When the (10-10) surface of C14 MgCo2 (space group P63/mmc) is calculated with r²SCAN, the work function is 3.8 eV.

We ran r²SCAN on the (100) surface plane of Pt6Cu5As (space group Immm) and found that its work function is 5.0 eV.

We ran r²SCAN on the (101) surface of PdSn (space group Pnma) and found that its work function is 4.5 eV.

When the (111) surface plane of La2Tm3Ru2 (space group P-1) is calculated with r²SCAN, the work function is 2.6 eV.

When the (0001) surface plane of Na8Ta9N18 (space group P-31m) is calculated with r²SCAN, the work function is 2.0 eV.

When the (013) surface plane of orthorhombic Cr2B is calculated with r²SCAN, the work function is 4.7 eV. Measurements on Cr2B (Fddd) find a work function of 2.46 eV (extrapolated to 0 K from linear high-temperature dependence).

We ran r²SCAN on the (01-13) surface plane of Pt2Zr5N4 (space group P-3m1) and found that its work function is 3.0 eV.

We ran r²SCAN on the (100) surface plane of CoNi3Si8 (space group Pm-3m) (no spin) and found that its work function is 4.6 eV.

When the (102) surface plane of KAu3Ga4 (space group P4/mmm) is calculated with r²SCAN, the work function is 3.7 eV.

When the (101) surface plane of Pd2AuHg (space group P4/mmm) is calculated with r²SCAN, the work function is 4.8 eV.

When the (110) surface plane of ZrPtAu (space group I4mm) is calculated with r²SCAN, the work function is 4.4 eV.

We ran r²SCAN on the (001) surface plane of Li5Hf13N16 (space group P2/m) and found that its work function is 2.6 eV.

When the (101) surface plane of KTaW2Te3 (space group P2_1/m) is calculated with r²SCAN+rVV10, the work function is 4.4 eV.

We ran r²SCAN on the (201) surface plane of ordered Hf0.25Ti0.75N (space group Cmmm) and found that its work function is 2.5 eV.

We ran r²SCAN on the (110) surface plane of TlPd2O4 (space group I4_1/a) and found that its work function is 5.9 eV.

We ran r²SCAN on the (10-1) surface of TiV2C3 (space group C2/m) and found that its work function is 4.0 eV.

We ran r²SCAN on the (105) surface of Sc4ZrN5 (space group Immm) and found that its work function is 2.4 eV.

When the (0001) surface of Gd12CuIn3O24 (space group R-3) is calculated with r²SCAN, the work function is 5.5 eV.

We ran r²SCAN on the (103) surface plane of NiRh2Pt2 (space group I4/mmm) and found that its work function is 4.9 eV.

We ran r²SCAN on the (111) surface plane of TiPt5Al (space group P4/mmm) and found that its work function is 5.0 eV.

When the (0001) surface plane of Sb4Te (space group R-3m) is calculated with r²SCAN+D4, the work function is 5.3 eV.

When the (105) surface plane of CrTiN2 (space group I4_1/amd) is calculated with r²SCAN, the work function is 3.3 eV.

When the (100) surface of SnNb7S16 (space group Pmma) is calculated with r²SCAN+rVV10, the work function is 6.2 eV.

We ran r²SCAN+rVV10 on the (01-12) surface plane of UN (space group R-3m) and found that its work function is 2.6 eV. Measurements on UN (Fm-3m) find a work function of 3.1 eV (thermionic emission).